First-principles data

Calculations on TaTl2NaO4 [Cm] with SevenNet-l3i5 (machine-learned potential) yield a formation energy per atom of -1.86 eV atom⁻¹.
Calculations on P2Te5 [Fdd2] with r²SCAN (remark: doubtful: it relaxed to a cell whose proportions differ from the given one's by over 8%) yield a formation energy per atom of 0.15 eV atom⁻¹.
With GGA-PBEsol, we obtain for AlLa3 [I4/mmm] a formation energy per atom of -0.19 eV atom⁻¹.
With rVV10, we obtain for Sn3MoS7Se [P3m1] a formation energy per atom of -0.45 eV atom⁻¹.
With GGA-PBEsol, we obtain for TaNbBi2 [Pmm2] a formation energy per atom of 0.37 eV atom⁻¹.
Calculations on ZnMgFr2I6 [P-3m1] with r²SCAN+SOC yield a formation energy per atom of -1.39 eV atom⁻¹.
Calculations on Zn2Cu2MgSr [P-3m1] with r²SCAN-L yield a formation energy per atom of -0.19 eV atom⁻¹.
With GGA-PBEsol, we obtain for Sn2Y4N [I4/mmm] a formation energy per atom of -1.09 eV atom⁻¹.